Calculated properties

| formula | system | method | remark | activation energy Ea, referenced to the adsorbed state [eV] | TS energy relative to separated reactants [eV] | reverse barrier from the adsorbed products [eV] | highest overall barrier between any state and a later state, with the desorption step counted [eV] |
|---|---|---|---|---|---|---|---|
| a-SiO2 with an areal fluorine density of 4.1×10¹⁴ cm⁻² | ligand transfer F* + GaCl3 → Cl* + GaFCl2, which hands Cl to a top Si atom (originally bonded to 3 O and 1 F), 1.45 nm² surface cell | HSE06-D3(BJ)//r²SCAN+rVV10 | r2SCAN+rVV10 missed its lab check on barriers; one patch of a glass that a learned potential made; the surface is metastable, as it has a lower form | 1.28 | 0.54 | 0.61 | 1.64 |